Q: What does PBEsol give for hexagonal VIr3(10-10) (space group P63/mmc) (slab thickness = 9.4 Å)?
A: The surface energy is 3.25 J/m^2.

Q: What does N12 give for monoclinic La3RuTe(010) (space group C2/m) (slab thickness = 8.6 Å) (remark: doubtful: it includes the strain energy of another functional's geometry)?
A: The surface energy is 0.80 J/m^2.

Q: What does r2SCAN-L give for monoclinic Y3Au2Ge4(001) (space group C2/m) (slab thickness = 16.0 Å) (remark: doubtful: it includes the strain energy of another functional's geometry)?
A: The surface energy is 0.89 J/m^2.

Q: What does PBEsol give for orthorhombic UAu2Al2(110) (space group Cmme) (slab thickness = 8.5 Å) (remark: not the ground state)?
A: The surface energy is 1.49 J/m^2.

Task: estimate the PBEsol result for tetragonal MnFe3CoNi(110) (space group P4mm) (slab thickness = 6.9 Å) (remark: doubtful: the run may have ended in a false, metastable or unconverged electronic or spin state).
Answer: surface energy 3.11 J/m^2

Q: What does PBEsol give for orthorhombic InGaSb2(010) (space group Pmc21) (slab thickness = 7.7 Å)?
A: The surface energy is 0.40 J/m^2.

Task: estimate the r2SCAN result for the (001) surface of K2TeBr4I2 (space group C2/m) (6.4 Å film).
Answer: surface energy 0.06 J/m^2

Task: estimate the r2SCAN+rVV10 result for tetragonal Ni6SiS2(100) (space group I4mm) (slab thickness = 6.9 Å).
Answer: surface energy 1.57 J/m^2

Q: What does SevenNet-0 (machine-learned potential) give for monoclinic Sr2ScBiO6(010) (space group P21/c) (slab thickness = 11.6 Å)?
A: The surface energy is 0.96 J/m^2.

Task: estimate the r2SCAN result for tetragonal Zr2CrZn(110) (space group P4/mmm) (slab thickness = 6.9 Å) (remark: doubtful: the reference from which the result counts may be unsound).
Answer: surface energy 1.45 J/m^2

Task: estimate the PBEsol result for the (100) surface of Nb2Pd (space group I4/mcm) (12.6 Å film).
Answer: surface energy 2.14 J/m^2

Q: What does HSE06 give for the (101) surface of Ag9Cu (space group P4/mmm) (11.3 Å film) (remark: doubtful: it includes the strain energy of another functional's geometry)?
A: The surface energy is 0.93 J/m^2.

Q: What does vdW-DF-C09 give for the (010) surface of HfAu5 (space group Cmmm) (18.1 Å film) (remark: doubtful: it includes the strain energy of another functional's geometry)?
A: The surface energy is 1.57 J/m^2.

Q: What does HSEsol give for monoclinic Ba2Si3O8(001) (space group P21/c) (slab thickness = 13.9 Å) (remark: doubtful: it includes the strain energy of another functional's geometry)?
A: The surface energy is 1.12 J/m^2.

Task: estimate the AM05 result for the (110) surface of TaRuCoGa (space group F-43m) (8.5 Å film) (remark: doubtful: it includes the strain energy of another functional's geometry).
Answer: surface energy 2.31 J/m^2

Task: estimate the LDA result for tetragonal SrCo2Ga2(100) (space group I4/mmm) (slab thickness = 6.2 Å) (remark: doubtful: it includes the strain energy of another functional's geometry).
Answer: surface energy 1.59 J/m^2

Task: estimate the r2SCAN+D3(BJ)-ATM result for monoclinic MgGaAs(001) (space group C2) (slab thickness = 7.5 Å).
Answer: surface energy 0.45 J/m^2

Q: What does LDA give for tetragonal TiCoAl(100) (space group I4mm) (slab thickness = 8.5 Å) (remark: doubtful: it includes the strain energy of another functional's geometry)?
A: The surface energy is 2.55 J/m^2.

Q: What does r2SCAN give for monoclinic La3Pt4Ge2(001) (space group C2/m) (slab thickness = 16.5 Å)?
A: The surface energy is 0.89 J/m^2.

Q: What does r2SCAN+D3(BJ)-ATM give for the (11-20) surface of KAsF6 (space group R-3m) (7.5 Å film)?
A: The surface energy is 0.17 J/m^2.

Task: estimate the OFR2 result for tetragonal ScHf4Zn5(101) (space group P4/mmm) (slab thickness = 9.6 Å) (remark: doubtful: it includes the strain energy of another functional's geometry).
Answer: surface energy 2.00 J/m^2

Q: What does LDA give for tetragonal Mg3Au2Zn(101) (space group P4/mmm) (slab thickness = 9.4 Å) (remark: doubtful: it includes the strain energy of another functional's geometry)?
A: The surface energy is 1.54 J/m^2.

Task: estimate the r2SCAN result for rhombohedral Pd2Se3(0001) (space group R-3c) (slab thickness = 8.2 Å).
Answer: surface energy 0.33 J/m^2

Q: What does HSE12 give for tetragonal Ti5Ru4Rh(110) (space group P4/mmm) (slab thickness = 6.5 Å) (remark: doubtful: it includes the strain energy of another functional's geometry)?
A: The surface energy is 2.86 J/m^2.